Computed values

formula & symmetry & functional & result \\
\hline
rhombohedral Np3Rb2CsS8 & R3m, no. 160 & r²SCAN+rVV10 & hole mass (in the ab plane) 13 m_e; hole mass (along c) 23 m_e \\
CdTiTeO6 & P-31c & DFT (r2SCAN) & hole mass (in the ab plane) 2.2 m_e; hole mass (along c) 1.9 m_e \\
monoclinic neodymium iodate & P2_1/c, no. 14 & DFT (r2SCAN) & hole mass (at 17° from [10−1]) 3.4 m_e; hole mass (at 20° from [101]) 7.1 m_e; hole mass (along b) 7.4 m_e \\
triclinic C9H13CuN4S4 & P-1, no. 2 & r²SCAN+rVV10 & hole mass (at 9° from the normal to the bc plane) 3.7 m_e; hole mass (at 19° from c) 6.9 m_e; hole mass (at 18° from the normal to the ac plane) 19 m_e \\